[r²SCAN] excess chlorine atom in a-Ti35Al15N50, in one cell, at the highest saddle of the easiest endless path, with nearby atoms Al 2.14, Ti 2.32, Ti 2.36, Ti 2.63 Å away (remark: a learned potential made the glass; no mode is imaginary here, as the unstable one also moves the host): vibration frequency of the softest of the three chlorine modes in a static host = 93 cm-1, middle of the three Cl normal-mode frequencies in a rigid host = 289 cm-1, vibrational frequency ν_max of Cl (highest of 3 modes, fixed host) = 407 cm-1
[r2SCAN on HSE06 geometries] BN (F-43m), Si_B-V_N associate, charge +1, spin 1/2, about Cs symmetry, nucleus: N with 4 B at 1.52 to 1.56 Å, 1.52 Å from the atom with the most spin, mean of 2 alike (remark: in a test radical the isotropic part was over 25% off the all-electron value): isotropic hyperfine parameter A_iso of ¹⁴N = 11.8 MHz, ¹⁴N dipolar HFCC A_dip (A∥ = A_iso + 2A_dip) = 2.37 MHz
[ωB97M-V/C-PCM//B3LYP-D4] oxidative reaction between the ClO⁻ ion and the Si–H bond of SiH(GeH3)2–H (model cluster for SiGe) in aqueous medium, microsolvated by 3 additional H2O, c(etchant) = 1 mol/L, oxidation in multiple steps (remark: this method missed its lab check; the change with temperature is unreliable; only the oxidant's O transfer was searched, and its Cl transfer may be much faster): common logarithm of the transition-state theory (TST) rate per bond per second in 1 molar etchant at 80 °C = -2.0
[r2SCAN+rVV10] Si(100)-2×1 surface saturated with H–Si–Si–OH dimers, all oriented the same way within a row, C atom (in a molecule with no bond to the surface; bonded to 3 H and Si; one of 6 alike) of intact adsorbed SiMe3(NHSiMe3), adsorption density 0.85 nm⁻² (remark: the surface is metastable, as it has a lower form): internuclear distance of the carbon-hydrogen bond = 1.09 angstrom, internuclear distance of the carbon-silicon bond = 1.87 angstrom, height above the topmost non-hydrogen atom of the adsorbate-free surface = 3.9 angstrom
[RPBE] a single Ti adatom at a close-packed step of Ta(110) (remark: the same calculation in r2SCAN+rVV10 missed its lab check on barriers; functionals disagree on its spin): terrace hopping barrier, upper terrace = 0.227 eV, diffusion barrier for hopping along the lower step edge = 0.327 eV, interlayer hopping barrier E_a, upper step edge → lower terrace = 1.306 eV, Ehrlich–Schwoebel barrier for hopping (step-descent saddle energy minus terrace saddle energy) = 1.058 eV, step-descent barrier by exchange, from the upper step edge = 0.580 eV, Schwoebel barrier for exchange at the step edge (descent saddle less terrace saddle) = 0.333 eV
[rev-vdW-DF2 on r2SCAN+rVV10 geometries] amorphous La2Si2O7, one He atom, at one cell's bottleneck, in a ring of 3 La, 1 Si and 4 O atoms, centred 1.87 Å from the nearest atom of the undisturbed glass, closest contact He to O 2.09 Å (remark: not checked against measurements; a learned potential made the glass): permeation activation energy E_P (maximum along the most favorable pathway through the glass, measured from the free gas) = 1.20 eV, energy barrier for diffusion along the easiest path through the glass (highest point minus lowest-energy site) = 1.19 eV
[HSE06 on r2SCAN geometries] InSb (F-43m) at a substitutional Se doping level of 9.0×10²⁰ cm⁻³ (Sb-site dopant fraction x = 6.25%), ordered neutral dopants, r2SCAN+rVV10 lattice parameters of the pristine host, spin-orbit coupling neglected (remark: this method missed its lab check): theoretical E_g(charged) − E_g(neutral) for the undoped host with as many extra electrons in jellium = -0.036 eV
[PBEsol] a 2-atom Sb cluster on bare wurtzite ZnO(10-10), lowest form found, unreacted with the surface (remark: the same calculation in r2SCAN+rVV10 missed its lab check): energy released per atom when isolated adatoms aggregate into the cluster (positive if exothermic) = 0.94 eV, binding energy of one atom to the rest of the adsorbed cluster, relative to an isolated adatom (positive if bound) = 1.89 eV, average energy per atom needed to remove all atoms of the cluster from the surface to vacuum as free atoms = 2.79 eV